compound	space group	theory	superconducting T_c within the isotropic approximation to Eliashberg theory [K]
ZrNb₂C₃ (zirconium niobium carbide)	P3̄m1	isotropic Eliashberg theory in r2SCAN	8.3